Simulation summary

Calculations on a free-standing 2D crystal of Hf1 Pt1 S6 Zr1 with HSE06@PBE yield an ionization potential of 6.85 eV. Calculations on the (11-20) surface of anti-CdCl2-type Cs2O (R-3m) (8.3 Å film) with DFT (PBEsol) yield an ionization potential of 2.12 eV. With PBE+D3(BJ), we obtain for a slab model of the (111) surface of F2 Sr1 (about 10 Å thick) an ionization potential of 7.66 eV. With HSE06@PBE, we obtain for a C1 Hf1 O1 Sr1(112̄0) slab (No. 160) (3.4 Å film) an ionization potential of 3.29 eV. With HSEsol, we obtain for a free-standing 2D crystal of Fe1 P1 S3 an ionization potential of 6.48 eV. Calculations on an Al1 As2 In2 Sb1(112̄0) slab (No. 156) (6.6 Å film) with DFT (PBE) yield an ionization potential of 5.01 eV. With DFT (PBE), we obtain for a diamond-cubic Ge(110) slab (No. 227) (10.0 Å film, hydrogen-capped) an ionization potential of 4.36 eV. Calculations on a free-standing 2D crystal of B2 Hg3 O6 (No. 167) (1 layer) with DFT-LDA yield an ionization potential of 6.65 eV. With PW91, we obtain for an O5 Ta2(010) slab (No. 65) (6.5 Å film) an ionization potential of 5.65 eV. Calculations on a sheet of SiAs with WC yield an ionization potential of 5.28 eV. With r2SCAN meta-GGA, we obtain for a free-standing 2D crystal of Ge2 S1 Se1 an ionization potential of 4.82 eV. With DFT-LDA, we obtain for an Al1 As3 Ga2(112̄0) slab (No. 156) (4.0 Å film) an ionization potential of 5.44 eV. With r2SCAN meta-GGA, we obtain for the (100) surface of CuBiOTe (P4/nmm) (4.0 Å film) an ionization potential of 3.74 eV. Calculations on a slab model of the (001) surface of Ge1 O2 (about 7 Å thick, with Ti for the outermost Ge) with SCAN yield an ionization potential of 5.76 eV. Calculations on the (110) surface of AgAlTe2 (I-42d) (8.8 Å film) with HSE06@PBE yield an ionization potential of 5.81 eV. With HSE06@PBE, we obtain for a free-standing 2D crystal of Se1 Te1 W1 (remark: doubtful) an ionization potential of 5.45 eV. With DFT (PBE), we obtain for the (11-20) surface of Ge2SiC (P3m1) (7.1 Å film) an ionization potential of 4.40 eV. Calculations on a free-standing 2D crystal of Ga4 S1 Se1 Te2 (No. 6) (1 layer) with DFT (PBE) (remark: doubtful) yield an ionization potential of 5.54 eV. With HSE06@PBE, we obtain for the (11-20) surface of InAlPAs (R3m) (8.2 Å film) an ionization potential of 5.73 eV. With DFT-LDA, we obtain for a Cd2 S1 Te2 Zn1(010) slab (No. 8) (8.8 Å film) an ionization potential of 5.74 eV. With DFT (PBE), we obtain for the (11-20) surface of Al2PAs (R3m) (6.0 Å film) an ionization potential of 5.44 eV. With DFT-LDA, we obtain for a sheet of Sn4S5Se3 (P3m1) (1 layer) (remark: doubtful) an ionization potential of 6.34 eV. Calculations on a Ge1 O4 Si1(100) slab (No. 31) (5.6 Å film) with DFT (PBEsol) yield an ionization potential of 8.06 eV. Calculations on a sheet of In3AlGa2Se3Te3 with DFT (PBEsol) (remark: doubtful) yield an ionization potential of 4.89 eV. Calculations on a sheet of MoSeS (C2/m) (1 layer) with r²SCAN+D3(BJ) yield an ionization potential of 5.79 eV. Calculations on an O6 Pb2 Ti1 Zr1(010) slab (No. 38) (12.0 Å film) with r2SCAN meta-GGA yield an ionization potential of 5.68 eV. Calculations on a free-standing 2D crystal of Bi1 Ge1 Sb1 Te4 (No. 160) (1 layer) with rVV10 (remark: doubtful) yield an ionization potential of 4.70 eV. With DFT (PBE), we obtain for an O4 Sn1 Ti1(100) slab (No. 119) (7.6 Å film) an ionization potential of 7.04 eV. With DFT-LDA, we obtain for a slab model of the (0001) surface of Al2 O3 (about 13 Å thick, with Ga for the outermost Al) an ionization potential of 6.64 eV. Calculations on a (11-20) film of SrMg2CO (about 8 Å thick (on the ordered crystal's own axes), with Pb for the outermost Sr) with HSE06 hybrid DFT yield an ionization potential of 4.26 eV. Calculations on the (010) surface of Ba2BiTaO6 (C2/m) (12.1 Å film) with DFT (PBEsol) yield an ionization potential of 5.19 eV. Calculations on a slab model of the (112̄0) surface of Al1 Ga1 N2 (about 8 Å thick, with In for the outermost Ga) with DFT (PBEsol) yield an ionization potential of 5.27 eV.